Calculated properties

| Formula | Symmetry | System | Functional | Remark | Result |
|---|---|---|---|---|---|
| InAs₀.₈₇₅Sb₀.₁₂₅/In₀.₁₈₇₅Al₀.₈₁₂₅As₀.₆₈₇₅Sb₀.₃₁₂₅ interface grown on GaSb(001) | - | - | HSE06 + spin-orbit coupling | - | conduction-band offset (In₀.₁₈₇₅Al₀.₈₁₂₅As₀.₆₈₇₅Sb₀.₃₁₂₅ minus InAs₀.₈₇₅Sb₀.₁₂₅) 1.08 eV; valence-band offset (InAs₀.₈₇₅Sb₀.₁₂₅ minus In₀.₁₈₇₅Al₀.₈₁₂₅As₀.₆₈₇₅Sb₀.₃₁₂₅) 0.0975 eV; theoretical band gap Eg of InAs₀.₈₇₅Sb₀.₁₂₅ 0.135 eV; theoretical band gap Eg of In₀.₁₈₇₅Al₀.₈₁₂₅As₀.₆₈₇₅Sb₀.₃₁₂₅ 1.32 eV |
| Cs₂PtCl₆ (110)/CaPtO₃ (110) junction | - | - | r2SCAN+rVV10 with HSE06 band edges | - | valence-band offset (Cs₂PtCl₆ minus CaPtO₃) -1.58 eV; conduction-band offset (Cs₂PtCl₆ minus CaPtO₃) -1.54 eV |
| NaBr (100)/orthorhombic BaTiO₃ (100) junction, fit 3 | - | - | r2SCAN+rVV10 with HSE06 band edges | - | valence-band offset (NaBr minus BaTiO₃) 0.702 eV; conduction-band offset (NaBr minus BaTiO₃) 2.52 eV |
| LiCa2YHf3ZrO12 | P41 | (102) surface | r²SCAN | - | E_surf 1.5 J/m^2 |
| AlF₃ (0001)/PtF₄ (100) junction | - | - | r2SCAN+rVV10 with HSE06 band edges | - | valence-band offset (AlF₃ minus PtF₄) -2.34 eV; conduction-band offset (AlF₃ minus PtF₄) 5.10 eV |
| MgCl₂ (0001)/WS₂ (0001) junction, fit 2 | - | - | r2SCAN+rVV10 with HSE06 band edges | - | valence-band offset (MgCl₂ minus WS₂) -3.52 eV; conduction-band offset (MgCl₂ minus WS₂) 1.98 eV |
| Ru (101̄1)/AlInN₂ (010) [wurtzite (10-10)] junction | - | - | r2SCAN+rVV10 | - | minimum distance across the interface d_min 2.24 angstrom; interfacial dipole shift 1.04 eV |
| Ta₈Ni₇B₆ | R3̄, rhombohedral | - | r²SCAN | - | bulk modulus K 229 GPa |
| RuO₂ (100)/ZrSiO₄ (100) junction, fit 3 | - | - | r2SCAN+rVV10 | - | minimum distance across the interface d_min 2.06 angstrom; interfacial dipole shift 0.238 eV |
| PbS (100)/ScVO₄ (110) junction | - | - | r2SCAN+rVV10 with HSE06 band edges | - | valence-band offset (PbS minus ScVO₄) 3.80 eV; conduction-band offset (PbS minus ScVO₄) 0.107 eV |
| K₃P (101̄0)/trigonal Pr₂O₃ (0001) junction | - | - | r2SCAN+rVV10 with HSE06 band edges | 4f levels left out | valence-band offset (K₃P minus Pr₂O₃) 2.70 eV; conduction-band offset (K₃P minus Pr₂O₃) -1.62 eV |
| tellurium trioxide | R32, rhombohedral | carriers: electrons | HSE06 with spin-orbit coupling where it matters, over all directions | - | average electron effective mass 0.38 m₀ |